Computed values

According to the study of adsorption in BEEF-vdW (on RPBE's structures), a (101)-oriented surface of tetragonal InAuTe2 in I-42d (slab: large) has a BEEF-vdW ensemble uncertainty in the H adsorption energy of 0.10 eV, a BEEF-vdW ensemble uncertainty in the S adsorption energy of 0.16 eV and a Bayesian error estimate (BEEF-vdW) for the difference in hydrogen and sulfur adsorption energies of 0.15 eV.
At the r²SCAN level, rhombohedral AlScMgO4 in R3m shows a density of 3.54 g/cm³, an energy above the lowest-energy combination of other phases of 54 meV atom⁻¹ and a crystal binding energy relative to isolated atoms of 6.33 eV/atom.
At the r²SCAN+rVV10 level, a neutral N vacancy in Ba3InN in C2/m shows a net magnetic moment of the vacancy supercell relative to the pristine supercell of 0.46 μB.
At the r²SCAN+rVV10 level, a (100)-oriented surface of tetragonal InAgCa2Te4 in I-42m shows a surface energy of 0.43 J/m2.
At the the study of a defect (r²SCAN+rVV10, against HSE06's band edges, with one trapped carrier's self-interaction removed) level, Sb on Te's site in MgCdTe2 in P-4m2 shows a defect formation energy E_f (EF at midgap, most favorable chemical potentials) of 0.94 eV.
According to r²SCAN, Y3Al4 in Cmcm has an atomic volume of 23.5 Å³/atom.
According to r²SCAN, monoclinic Zr5ScN6 in C2/m (remark: 100% if the elements aren't told apart) has a relative area of the most exposed facet family in the Wulff construction of 67 %.
At the r²SCAN level, rhombohedral Co2Fe2Ge in R-3m shows an incompressibility of 183 GPa.